Ac3BiS3 (R3c) | r²SCAN+rVV10 | net spin moment 0.00 Bohr magnetons per atom
MgAl6GeP8 (Pm) | DFT-r2SCAN | G 45 GPa | elastic modulus (E) 116 GPa